Calculated properties

At the PBEsol level, an Au(Pt) center in A15 PtTi3 (1 out of 8) shows a substitution energy of 1.04 eV.

At the r2SCAN level, Y substituting for Ca in Ca2SnO4 (Pbam) (1 in 8) shows a substitution energy of 0.06 eV.

At the r2SCAN level, a K(Sr) center in tetragonal SnGa4Pt3Sr2 (P-4m2) (1 out of 8) (remark: doubtful) shows a substitution energy of 1.78 eV.

At the r2SCAN level, a Pd(Ni) center in orthorhombic Sn2NiMg (Cmmm) (1 out of 9) shows a substitution energy of -0.83 eV.